Calculated properties

Q: What does LDA give for C₆H₃Cl₃ (space group C2/c) (under an applied pressure of 1 GPa)?
A: The electron effective mass is 3.39 electron masses.

Q: What does r2SCAN give for ScZrTaO6 (space group P42nm) (+0.75% shear strain between [001] and [110])?
A: The electron effective mass is 1.49 electron masses.